With rMS-RPBEl, we obtain for MoWPt4Ni3 (space group Cm, no. 8) an average DOS within approximately ±0.4 eV of the Fermi level of 0.609 states/eV per atom.
Calculations on a neutral Pt vacancy in W2RuPt (space group I4/mmm, no. 139) (32 atoms per supercell) with OFR2 yield an average DOS within approximately ±0.4 eV of the Fermi level of 0.585 states/eV per atom.
Calculations on the (11-20) facet of LaTaSi3 (space group P63/mmc, no. 194) (6.2 Å thick film) with optB88-vdW (remark: doubtful: it includes the strain energy of another functional's geometry) yield a surface energy per unit area of 1.7 J/m².
With GGA-PBEsol, we obtain for the (110) facet of NbIr4Al5 (space group P4/mmm, no. 123) (6.3 Å thick film) an average DOS within approximately ±0.2 eV of the Fermi level of 0.624 states/eV per atom.
Calculations on Ti2CoZn (space group P4/mmm) with PET-OMat-S (machine-learned potential) yield a single-crystal elastic constant C44 of 35.02 GPa, a Poisson's ratio νH in the Hill approximation of 0.382, a longitudinal wave velocity of the polycrystalline aggregate of 5.307 km s⁻¹, a transverse sound velocity vt of the polycrystalline aggregate of 2.319 km s⁻¹ and a θD^el of 320.8 K.
Calculations on a H atom occupying a N lattice site (site 2 of 3) in Hf4N3 (space group R3m, no. 160) (dopant: H, 16.7%) with GGA-PBEsol yield a lattice parameter along the a axis of 3.168 Å, a length of lattice vector c of 31.21 Å, a ⟨dNN⟩ (dopant site, 6-fold coordination) of 2.251 Å and a change in cell volume per atom of -0.015 %.
Calculations on Sb substituting for Hg in CsLiHgTe2 (space group I-4m2) (1 in 5) with BLYP (remark: doubtful: the moment doesn't fit the electron count, so bands are partly filled on this k-mesh) yield a M_tot per cell of 0.778 Bohr magnetons and a highest spin moment of any atom of 0.255 Bohr magnetons.
With r²SCAN, we obtain for a Zn atom occupying a Cu lattice site (next to 3 Ag and 9 Cu) in Ag3Cu2 (space group R-3m, no. 166) (1 out of 16) (remark: doubtful) a ΔE_sub of -0.4 eV.
Calculations on LaAu3Ge (space group P1, no. 1) with optPBE-vdW yield an average DOS within approximately ±0.4 eV of the Fermi level of 0.444 states/eV per atom.
With r²SCAN, we obtain for the (010) facet of Ta2VO6 (space group C2/m, no. 12) (7.4 Å thick film) a highest spin moment of any atom of 2.346 Bohr magnetons.
With GGA-PBEsol, we obtain for neutral interstitial B in CrRu2Co (space group P4/mmm, no. 123) (32-atom simulation cell, with respect to the elemental phases) a formation enthalpy of -0.1 eV.
With r²SCAN, we obtain for a Bi atom occupying a Sb lattice site (site 2 of 2) in ordered AlAs0.4Sb0.6 (space group Cm, no. 8) (1 out of 9) a lattice parameter along the a axis of 7.314 Å, a unit-cell parameter b of 21.24 Å, a length of lattice vector c of 4.231 Å, a ⟨dNN⟩ (dopant site, 4-fold coordination) of 2.708 Å and a change in cell volume per atom of 0.562 %.
With r²SCAN, we obtain for the (001) facet of Hf3TiIn (space group Cmcm, no. 63) (4.4 Å thick film) a work function of 3.8 eV.
With GGA-PBEsol, we obtain for CaCoNiGe2 (space group I-4m2) an average DOS within approximately ±0.4 eV of the Fermi level of 0.651 states/eV per atom, a spin polarization around the Fermi energy of 2.06 % and a highest spin moment of any atom of 0.513 Bohr magnetons.
With TM, we obtain for the (10-10) surface of Ta2NbP3 (space group R32) (9.9 Å film) (remark: doubtful: it includes the strain energy of another functional's geometry) a surface energy per unit area of 2.9 J/m².
Calculations on a Se atom occupying a P lattice site (next to 2 Al and 2 In) in In4Al2N3P3 (space group Cm, no. 8) (1 out of 9) with optPBE-vdW (remark: doubtful: it includes the strain energy of another functional's geometry) yield a ΔE_sub of -0.7 eV.
With r²SCAN, we obtain for a neutral Ru vacancy in Y4RuIr (space group C2/c, no. 15) (24 atoms per supercell) an average displacement of first-nearest-neighbor atoms away from the defect site of 0.059 Å and a maximum host-atom displacement of 0.329 Å.
With r²SCAN, we obtain for a neutral Nb-on-W antisite defect (next to 2 Nb and 6 W) in NbW5Mo2 (space group C2/m, no. 12) (24-atom simulation cell, with respect to the elemental phases) a formation enthalpy of -0.2 eV.
Calculations on a Ta atom occupying a Nb lattice site in NbAu2 (space group P6/mmm, no. 191) (1 out of 9) with LDA yield an average DOS within approximately ±0.4 eV of the Fermi level of 0.378 states/eV per atom.
Calculations on the (101) facet of TaCu5 (space group P4/mmm, no. 123) (10.5 Å thick film) with HSE06 yield a work function of 4.4 eV.
Calculations on the (100) facet of La3AlO (space group Cmcm, no. 63) (5.7 Å thick film) with HSE06 yield a work function of 2.3 eV.
With vdW-DF-C09, we obtain for a Ru atom occupying a Hf lattice site (4-fold site) in Hf3Si2 (space group P4/mbm, no. 127) (1 out of 24) (remark: doubtful: it includes the strain energy of another functional's geometry) a ΔE_sub of 0.4 eV.
Calculations on a neutral Sn-on-Se antisite defect (next to 1 Pd and 2 Sn) in PdSnSe4 (space group C2/m, no. 12) (36 atoms per supercell) with r2SCAN+D3(BJ) yield an average displacement of first-nearest-neighbor atoms away from the defect site of 0.094 Å and a maximum host-atom displacement of 0.213 Å.
Calculations on Rh5Ni4 (space group I4/mmm) with PET-OMat-S (machine-learned potential) yield an isotropic shear modulus μ (Hill approximation) of 99.96 GPa, a Hill Young's modulus EH of 258.9 GPa, a single-crystal elastic constant C11 of 365.0 GPa, a single-crystal elastic constant C12 of 108.8 GPa, a single-crystal elastic constant C13 of 166.1 GPa and a single-crystal elastic constant C33 of 281.8 GPa.